Simulation summary

* VAg2BaSeS3 (No. 1): r²SCAN C24 3.1 GPa, C25 -4.0 GPa, C26 -2.1 GPa, C34 5.7 GPa, C35 -4.0 GPa, C36 -1.5 GPa
* ZnFe2W (No. 225): r²SCAN cell volume per atom 12.9 A^3/atom
* SnBi3Cs3S8 (No. 166): r²SCAN+rVV10 number of 5p electrons per cesium atom in filled states 6.0, normalized first moment of the occupied Cs 5p projected density of states about the VBM -8.25 eV, number of 6s electrons per bismuth atom in filled states 2.0, normalized first moment of the occupied Bi 6s projected density of states about the VBM -9.54 eV, number of 6p electrons per bismuth atom in filled states 2.1, number of 5s electrons per tin atom in filled states 1.2
* SrLa2WO7 (P21/c): r²SCAN mean Bader basin volume V_Bader of Sr 16.8 Å3, mean Bader basin volume V_Bader of La 17.8 Å3, mean Bader basin volume V_Bader of W 8.7 Å3, mean Bader basin volume V_Bader of O 13.7 Å3
* C34H30N2NiO12 (No. 2): r²SCAN+rVV10 energy above the hull (EAH) 165 meV/atom, cohesive energy of the solid 5.18 eV per atom, density 1.58 g/cm³
* C6H12O4·H2O (No. 5): r²SCAN+SOC SOC-induced valence-band spin splitting 0.00 meV, spin splitting Δ_CB 0.00 meV
* CuLuO3 (No. 62): r²SCAN C44 85.5 GPa, C55 64.9 GPa, C66 77.8 GPa
* La3Rh7Zn2 (R-3m): r²SCAN imaginary dielectric function ε_2 (interband only) at 0.5 eV 81, imaginary dielectric function ε_2 (interband only) at 0.75 eV 69, imaginary dielectric function ε_2 (interband only) at 1 eV 60, imaginary dielectric function ε_2 (interband only) at 1.25 eV 51, imaginary dielectric function ε_2 (interband only) at 1.5 eV 38, imaginary dielectric function ε_2 (interband only) at 2 eV 25